First-principles data

| Crystal | Symmetry | Theory | H 1s orbital occupancy per atom | Centroid of the occupied H 1s PDOS (E_VBM = 0) [eV] | S 3p orbital occupancy per atom | Centroid of the occupied S 3p PDOS (E_VBM = 0) [eV] | Cl 3p orbital occupancy per atom | Centroid of the occupied Cl 3p PDOS (E_VBM = 0) [eV] |
|---|---|---|---|---|---|---|---|---|
| C16H10CdCl2N10S2 | P-1 | r²SCAN+rVV10 | 0.7 | -6.50 | 4.4 | -1.80 | 5.1 | -3.10 |